First-principles data

* GeHf2O6 (C222): PBE0 theoretical largest gap near E_F 6.704 eV, theoretical energy gap between occupied and unoccupied states 6.704 eV
* rock salt SrSe, neutral strontium monovacancy (VSr), supercell of 32 atoms: PBE+D3(BJ) (remark: doubtful: the moment doesn't fit the electron count, so bands are partly filled on this k-mesh) total spin moment per cell 1.687 μB, largest local magnetic moment (spin contribution) 0.223 μB
* ZrSi2, (001)-cut slab, about 9 Å thick, with hafnium in place of the outermost zirconium: PBE D(E) averaged from about 0.2 eV below to about 0.2 eV above E_F 0.377 states/eV per atom
* Na3LiAgCl3Br2 (Imm2), (100) facet, 7.9 Å slab: PBEsol avg. NN distance r_NN 2.595 angstrom, geometric slab thickness excluding atomic radii 6.301 angstrom, shortest nearest-neighbor distance 2.334 angstrom
* Ta3Ga2 (P4/mbm), (100) facet, 3.4 Å slab: PBE vacuum work function 4.54 eV
* anatase-type ZrO2 (I4_1/amd), lanthanum-for-zirconium substitution (LaZr), site fraction 1/18: PBEsol total spin moment per cell 1 μB, largest local magnetic moment (spin contribution) 0.109 μB
* ordered Cd0.5Zn0.5Te0.25Se0.75 (R3m): r2SCAN (remark: doubtful: it includes the strain energy of another functional's geometry) ΔH_f -0.65 eV/atom
* ordered LiAl0.5In0.5W2O8 (C2): PBEsol (remark: doubtful: it includes the strain energy of another functional's geometry) ΔH_f -2.25 eV/atom
* YAlSi (Cmcm): PBEsol D(E) averaged from about 0.4 eV below to about 0.4 eV above E_F 0.302 states/eV per atom
* InGa2PAs2 (I-4m2), (100) facet, 6.1 Å slab: PBEsol ionization energy 4.90 eV
* Se (P3121), neutral Se vacancy, 27-atom cell, from the pure elements: PBE+D3(BJ) defect formation energy 1.30 eV
* ordered Hg0.6Zn0.4Se0.2Te0.8 (Cm), (010) facet, 6.7 Å slab: LDA conduction band minimum below the vacuum level 4.37 eV